Simulation summary

amorphous InGaZnO4 of low density (4.75 g/cm³), O atom (neighbours Ga at 1.92 Å (which has 4 O), In at 2.19 Å (5 O), In at 2.23 Å (5 O), Zn at 2.23 Å (4 O); 3.85 Å from the defect) at an O vacancy (charge 0; the missing O was bonded to 2 Ga and 1 Zn; nearest metals Ga at 2.1 Å, Ga at 2.4 Å, Zn at 2.6 Å, In at 3.6 Å and In at 3.6 Å) by HSE06 ΔSCF on r2SCAN geometries (remark: not checked against measurements; a learned potential made the glass) -> ΔE_B(O 1s) with respect to the pristine-film O average -0.21 eV
amorphous indium gallium zinc oxide with an atomic ratio of In:Ga:Zn = 1:1:2, O atom (neighbours Zn at 1.95 Å (which has 4 O), Zn at 2.04 Å (4 O), In at 2.05 Å (5 O), In at 2.14 Å (6 O)), quenched sample no. 1, free of defects by HSE06 ΔSCF on r2SCAN geometries (remark: not checked against measurements; a learned potential made the glass) -> ΔE_B(O 1s) with respect to the pristine-film O average -0.31 eV
Al2O3 on the cation-terminated In0.5Ga0.5As(001) surface, O atom (bonded to 3 Al at 1.80 to 2.04 Å and 1 In at 2.15 Å; 4.6 Å from the defect's centre; 1.4 Å into the amorphous Al2O3 from the interface) at an O vacancy (charge +2; 4.5 Å into the amorphous Al2O3 from the interface) in a stack by r2SCAN ΔSCF on HSE06 geometries (remark: atoms' shifts narrowly missed their lab check; one small model of the interface; the alloy is an ordered stand-in) -> ΔBE (O 1s, same atom, with defect minus without) 1.31 eV
SiO2(101) (α-cristobalite, single SiOH: 4.9 nm⁻²), O atom (in Cl3H2HfO3Sn; bonded to Sn and Hf; accepting an H bond from O) of the adsorbed product of the step Sn-O-H* + HfCl4 → Sn-O-HfCl3* + HCl (earlier: SnCl4 binds at O-H and loses Cl as HCl, then H2O replaces the grafted group's Cl with OH, releasing HCl (three times)), adsorbed at a surface density of 0.61 × 10¹⁴ per cm² by r2SCAN ΔSCF on r2SCAN+rVV10 geometries (remark: not checked against measurements; the product may have lower forms) -> ΔE_B(O 1s) relative to O bound to 2 H in H2O(g) -3.17 eV, initial-state component of the O 1s binding energy shift with respect to O coordinated by 2 H atoms in gaseous H2O 0.52 eV, final-state term of ΔBE(O 1s) vs. gas-phase H2O (reference O bonded to 2 H) -3.69 eV